First-principles data

4H-SiC (initial space group P63mc) was studied in LDA, where its relative energy E_rel (reference: P3m1 structure) equals -804.4 meV/atom.